Simulation summary

With r2SCAN+rVV10, we obtain for single Ni atom on freestanding graphene with a H-terminated four-atom hole (one C and its three neighbours), one H on each of 6 rim atoms (TS for passing through the sheet) a shortest Ni–H interatomic distance of 1.86 Å.